- CaAg2In (Fm-3m): DFT (PBEsol) theoretical band gap 0.00 eV